Simulation summary

[DFT-PBE] Ga2PN in P-4m2: alloy formation enthalpy from the F-43m parent compounds GaN and GaP = 230.2 meV per atom